Simulation summary

At the r²SCAN on r²SCAN+rVV10 geometries level, a surface Ti atom (bonded to H and 8 Si; 0.1 Å below the adsorbate-free surface's top heavy atom) beside reacted AlHMe2 (split into C2H6Al (on Si and Ti) and H (on Si and Ti)) on clean C54-TiSi₂(001) (coverage 0.64 per nm²) (remark: the thin slab distorts; the surface is metastable, as it has a lower form; other products may be lower) shows a ground-state q_Bader(Ti) of 1.25 e and a final-state Bader charge of Ti, including the core-hole charge of 0.84 e.

According to DD-PBE0 on HSE06 geometries, a defect pair of a P dopant on a N site and a Mn dopant on a Ga site in wurtzite gallium nitride (space group P6₃mc, hexagonal) (charge +1, spin 3/2, about Cs symmetry, nucleus: Mn with 3 N at 1.88 to 1.89 Å and 1 P at 2.21 Å, part of the defect and with the most spin) has a local spin population from Voronoi analysis of 3.043 electrons.